{"compound": "cesium hydride (CsH)", "space_group": "Pm-3m, no. 221", "method": "GGA-PBEsol", "static dielectric constant": 13.7}
{"compound": "Ag2BaSiS3Se", "space_group": "Cmc2_1, no. 36", "method": "GGA-PBEsol", "remark": "doubtful", "static dielectric constant": 11.4}
{"compound": "ordered Mg0.5Zn0.5S", "space_group": "P-4m2, no. 115", "system": "(001) biaxial strain, ε = -0.75%", "method": "GGA-PBEsol", "static dielectric constant": 7.8}
{"compound": "Cd2Ba7Li2P12O40", "space_group": "P-1, no. 2", "method": "GGA-PBEsol", "static dielectric constant": 9.1}
{"compound": "calcium niobium sulfide (CaNb2S6)", "space_group": "C2/m, no. 12", "method": "GGA-PBEsol", "remark": "doubtful", "static dielectric constant": 27.1}
{"compound": "lithium uranium oxide (Li6UO6)", "space_group": "R-3m, no. 166", "system": "[1-100] axis strained uniaxially by +2%", "method": "GGA-PBEsol", "static dielectric constant": 7.0}
{"compound": "CsGeH", "space_group": "P21/m", "method": "GGA-PBEsol", "remark": "doubtful", "static dielectric constant": 11.4}
{"compound": "MgSbTe2Cl", "space_group": "C2/m, no. 12", "method": "GGA-PBEsol", "remark": "doubtful", "static dielectric constant": 24.8}
{"compound": "4H-GeC", "system": "[0001] axis strained uniaxially by -3%", "method": "GGA-PBEsol", "static dielectric constant": 10.9}
{"compound": "strontium niobium iridium oxide (Sr2NbIrO6)", "space_group": "Fm-3m, no. 225", "method": "GGA-PBEsol", "static dielectric constant": 31.1}
{"compound": "scandium gallium aluminum nitride (ScGaAlN3)", "space_group": "P3m1, no. 156", "method": "GGA-PBEsol", "static dielectric constant": 38.2}
{"compound": "palladium mercury fluoride (PdHgF6)", "space_group": "R-3, no. 148", "method": "GGA-PBEsol", "static dielectric constant": 7.6}